Calculations on MAX-phase V2GaC with DFT-r2SCAN yield a V/N of 12 A^3/atom. Calculations on monoclinic Sc5AsTe5 (C2/m, monoclinic) with DFT-r2SCAN yield a density of 5.36 g/cm^3, a decomposition energy ΔEd (compound minus competing phases) of 47 meV per atom, an atomisation energy per atom of 4.56 eV per atom and a density of states at the Fermi level of 0.44 per eV per atom. With Boltzmann equation in the hybrid HSE06, we obtain for monoclinic Ni2Mn3O8 (C2/m, monoclinic) (temperature: 300) (remark: without scattering by spins) a direction-averaged lattice thermal conductivity κ_lat at room temperature from the HSE06 phonon BTE of 25.70 W/mK, a min. principal κL (300 K, BTE, HSE06) of 16.15 W/mK and a ratio of maximum to minimum directional lattice thermal conductivity at room temperature from the Boltzmann transport equation with HSE06 of 1.95. Calculations on the cubic NbN(110) surface with DFT-r2SCAN (remark: perhaps lowered by a distortion) yield a specific surface energy of 1.8 J/m^2. With strained cells' levels (r2SCAN, without spin-orbit coupling), we obtain for zircon LuVO4 an electron deformation potential of 0.9 eV. With Boltzmann equation in PET-MAD, on a structure that the potential relaxed and DFT didn't, we obtain for stannite-type CuZn2GaS4 (temperature: 300) a direction-averaged lattice thermal conductivity at room temperature from the phonon BTE with a machine-learning interatomic potential of 12.05 W/mK, a lattice contribution to the thermal conductivity at room temperature, maximum over all directions (Boltzmann transport, machine-learnt potential) of 12.16 W/mK, a smallest principal value of the MLIP-based BTE lattice thermal conductivity tensor at room temperature of 11.82 W/mK, a max/min LTC anisotropy at room temperature (MLIP-BTE) of 1.03, a Tr(κL)/3 of the isotope-pure crystal at room temperature from the phonon Boltzmann equation with an ML interatomic potential of 12.21 W/mK and an average phonon linewidth-to-frequency ratio at room temperature from the Boltzmann transport equation with a machine-learned interatomic potential of 2.53 %. With r2SCAN+rVV10, we obtain for tetragonal Zn2SnGeP4 (I-4, tetragonal) a net magnetization of 0.0 μB per atom. With DFT-HSE06, we obtain for cubic Sr2OsH6 (Fm-3m, cubic) a calculated bandgap energy of 3.7 eV. With r2SCAN+rVV10, averaged at 300 K, we obtain for orthorhombic YInTe3 (Ama2, orthorhombic) a mean hole effective mass mh* of 0.44 mₑ. Calculations on rhombohedral ZnInAlS4 (R3m, rhombohedral) with HSE06+D3 (remark: relaxed again to a c axis 10% shorter than its try's) yield an ω_max(Γ) in HSE06 without LO-TO splitting of 493 cm^-1, a relative contribution of the most intense peak to the total infrared intensity at the HSE06 level of 26 %, a band strength A of the most intense infrared absorption with the HSE06 hybrid functional of 864 km/mol per formula unit and a volume-normalised total infrared band strength at the HSE06 level of 24.20 km/mol per Å³. Calculations on rhombohedral CaBi2Te4 (R-3m, rhombohedral) with AMSET without the carriers' screening of phonons (r2SCAN's bands fitted to HSE06's, with spin-orbit coupling) yield a relative contribution of polar optical phonons to electron scattering in the pure crystal at 600 K of 96 %, an AMSET n-type PF_best/PF_worst at 600 K and the optimal doping for the best axis of 10.2, a maximum n-type power factor along the best axis at 600 K (AMSET) of 5.1 μW/(cm K²), an n-type electrical conductivity from AMSET at a carrier density of 10¹⁹ cm⁻³ and T = 600 K of 169 S/cm and a μe (n = 10¹⁹ cm⁻³, 600 K, AMSET) of 92 cm²/(V s). With r2SCAN+rVV10, we obtain for RbSnS3 (P-1) a V/N of 28 A^3/atom.